DFT results

Within PBE0-D3(BJ)//ωB97X-D3(BJ), gaseous GeMe3I (name: iodotrimethylgermane) (remark: not checked against measurements) is found to have a vertical IP of 8.86 eV, an adiabatic ionisation energy of 8.62 eV and an AEA (anion consists of loosely bound fragments) of 0.17 eV. gaseous IrOF3 (name: trifluorooxoiridium) was studied in B2GP-PLYP-D3(BJ)//ωB97X-D3(BJ) (remark: not checked against measurements; spin-contaminated), where its vertical IP equals 11.76 eV. gaseous GeBr (name: bromogermylidyne radical) was studied in PBE0-D3(BJ)//ωB97X-D3(BJ) (remark: not checked against measurements), where its vertical IP equals 7.44 eV, its adiabatic ionisation energy equals 7.34 eV, its vertical electron affinity (VEA) equals 1.25 eV, its electron affinity E(optimized neutral) − E(optimized anion) equals 1.41 eV and its VDE (anion) equals 1.55 eV. gaseous IrH(chd) (name: (1,3-cyclohexadiene)hydridoiridium) was studied in B2GP-PLYP-D3(BJ)//ωB97X-D3(BJ) (remark: not checked against measurements), where its vertical IP equals 7.77 eV, its adiabatic ionisation energy equals 7.60 eV, its vertical electron affinity (VEA) equals 0.31 eV, its electron affinity E(optimized neutral) − E(optimized anion) equals 0.54 eV and its VDE (anion) equals 0.61 eV. gaseous SbH2(iPr) (name: dihydrido(isopropyl)antimony) was studied in CCSD(T)//ωB97X-D3(BJ) (remark: not checked against measurements), where its vertical IP equals 8.84 eV and its adiabatic ionisation energy equals 8.38 eV. Within CCSD(T)//ωB97X-D3(BJ), gaseous PH2(OiPr) (name: isopropoxyphosphine) (remark: not checked against measurements) is found to have a vertical IP of 9.77 eV and an adiabatic ionisation energy of 8.63 eV. gaseous W(NO) (name: nitrosyltungsten) was studied in B2GP-PLYP-D3(BJ)//ωB97X-D3(BJ) (remark: not checked against measurements; a ground state's spin is unsure), where its vertical IP equals 8.08 eV, its vertical electron affinity (VEA) equals 1.70 eV, its electron affinity E(optimized neutral) − E(optimized anion) equals 1.83 eV and its VDE (anion) equals 1.81 eV. Within r2SCAN-D4//ωB97X-D3(BJ), gaseous TaCl3(NMe2) (name: trichloro(dimethylamido)tantalum) (remark: not checked against measurements) is found to have a vertical IP of 6.72 eV, an adiabatic ionisation energy of 6.30 eV and a vertical electron affinity (VEA) of 0.50 eV. Within CCSD(T)//ωB97X-D3(BJ), gaseous AlHFCl (name: chlorofluorohydridoaluminium) is found to have a vertical IP of 12.32 eV and an adiabatic ionisation energy of 11.53 eV. gaseous SiH2Br (name: bromosilyl radical) was studied in ωB97M-V//ωB97X-D3(BJ) (remark: not checked against measurements), where its vertical IP equals 8.60 eV, its vertical electron affinity (VEA) equals 1.31 eV, its electron affinity E(optimized neutral) − E(optimized anion) equals 2.07 eV and its VDE (anion) equals 2.69 eV. Within PBE0-D3(BJ)//ωB97X-D3(BJ), gaseous Mo(NH2)4 (name: tetraamidomolybdenum) (remark: not checked against measurements) is found to have a vertical IP of 5.86 eV and an adiabatic ionisation energy of 5.72 eV. gaseous InMe2F (name: fluorodimethylindium) was studied in ωB97M-V//ωB97X-D3(BJ) (remark: not checked against measurements), where its vertical IP equals 10.01 eV, its adiabatic ionisation energy equals 9.10 eV, its electron affinity E(optimized neutral) − E(optimized anion) equals 0.63 eV and its VDE (anion) equals 1.51 eV.